DFT results

[DFT-r2SCAN] amorphous Hf72Si13Ti8Al7 oxide (remark: a learned potential made the glass): total dielectric constant (electronic + ionic) = 16.3
[r2SCAN with HSE06's shift] amorphous Zr68Si16Ta10Y6 oxide (remark: a learned potential made the glass): theoretical Tauc bandgap Eg = 5.07 eV, refractive index at a wavelength of 633 nm = 2.071
[DFT-r2SCAN] amorphous Co76W13Zr11 (remark: a learned potential made the glass): density (d) = 10.28 g/cm³, bond length averaged over all bonds = 2.624 angstrom, formation energy = 0.110 eV atom⁻¹
[r2SCAN with HSE06's shift] amorphous Sb39Ge8Te53 (remark: a learned potential made the glass): refractive index at a wavelength of 1550 nm = 4.868
[r2SCAN+rVV10] amorphous Hf76Y19La5 oxide (remark: a learned potential made the glass): density (d) = 8.489 g/cm³, elastic modulus (E) = 140 GPa, avg. CN of cations = 6.38, bond length averaged over all bonds = 2.163 angstrom, formation energy = -3.77 eV atom⁻¹
[r2SCAN with HSE06's shift] a-Si0.65Y0.21Ca0.14OxNy (N/(N+O) = 0.32) (remark: a learned potential made the glass): theoretical Tauc bandgap Eg = 4.92 eV, refractive index at a wavelength of 633 nm = 1.811
[DFT-r2SCAN] amorphous Al0.78La0.22O0.879N0.414 (remark: a learned potential made the glass): total dielectric constant (electronic + ionic) = 14.2
[r2SCAN+rVV10] amorphous Si19Sb12Se54Te15 (remark: a learned potential made the glass): density (d) = 4.194 g/cm³, elastic modulus (E) = 13.3 GPa, average CN = 2.54, bond length averaged over all bonds = 2.453 angstrom, formation energy = -0.255 eV atom⁻¹